## Ca<sub>2</sub>Ni<sub>3</sub>Au (R-3m, No. 166)
DFT-PBEsol results
C<sub>33</sub>: 181.8 GPa
C<sub>44</sub>: 45.17 GPa
Poisson's ratio from the Hill-averaged bulk and shear moduli: 0.304
longitudinal wave speed c<sub>L</sub> in a polycrystal: 4.658 km/s
shear sound speed (polycrystalline): 2.473 km/s
Debye characteristic temperature from elastic data: 325.7 K

## Cs3Au2I (Immm)
DD-r2SCANH results
calculated minimum direct band gap: 4.464 eV

## KTlS (P3m1, No. 156)
DFT-PBEsol results
static ε<sub>r</sub>: 10

## LaHfSbO6 (P312)
DFT-r2SCAN results
lowest zone-centre optic mode frequency (negative when imaginary): 98.35 cm^-1
mean high-frequency relative permittivity: 3.814
orientationally averaged refractive index in the long-wavelength limit: 1.953
n<sub>e</sub> − n<sub>o</sub>: -0.122

## CuPt-ordered GaAlAs<sub>2</sub> (R3m, No. 160), biaxial ε<sub>∥</sub> = +0.75%, (0001) plane
DFT-r2SCAN results
lattice strain Δd/d<sub>0</sub> of the (0001) planes: -0.343 %

## Cs<sub>4</sub>TlI<sub>4</sub>Cl (I4, No. 79)
r2SCAN+SOC results
mixing enthalpy with respect to I4 Cs<sub>4</sub>TlCl<sub>5</sub> and I4 Cs<sub>4</sub>TlI<sub>5</sub>: 3.032 meV per atom

## AlYGaSn (Pmmm, No. 47)
DFT-r2SCAN results
calculated density: 5.892 g/cm³
mean NN distance: 3.017 angstrom
length of lattice vector a: 4.258 angstrom
cell length b: 4.276 angstrom
length of lattice vector c: 4.710 angstrom
average distance from the Al site to its 12 nearest neighbors: 3.124 angstrom

## Mg<sub>2</sub>HgO<sub>3</sub> (Pmmm, No. 47)
DFT-r2SCAN results
average volume per atom: 11 Å^3/atom

## Li<sub>2</sub>ScBiTe<sub>4</sub> (P2/m, No. 10)
rev-vdW-DF2 results
remark: doubtful
CBM effective mass: 0.36 m₀

## LaHg<sub>3</sub>Si (Fmm2, No. 42)
DFT-HSE06 results
average volume per atom: 24 Å^3/atom

## Pt<sub>7</sub>Zn (Fm-3m, No. 225)
HISS results
calculated band gap: 0.0 eV

## LiSc<sub>2</sub>NbO<sub>6</sub> (R3, No. 146), biaxial ε<sub>∥</sub> = +3%, (0001) plane
PBEsol0+SOC results
average volume per atom: 12 Å^3/atom

## HfZrTiN<sub>3</sub> (P3m1, No. 156)
DFT-PBEsol results
electron-phonon resistivity at 300 K: 17 μΩ cm

## MgZrTeO<sub>6</sub> (P312, No. 149), +3% biaxial strain parallel to (11-20), zero out-of-plane strain
DFT-HSE06 results
lowest zone-centre optic mode frequency (negative when imaginary): 79.98 cm^-1

## YGaP2 (P-4m2)
DFT-r2SCAN results
average volume per atom: 26 Å^3/atom

## SrAlInSnO<sub>6</sub> (R3, No. 146), biaxial ε<sub>∥</sub> = -2%, (11-20) plane
DFT-r2SCAN results
calculated band gap: 3.6 eV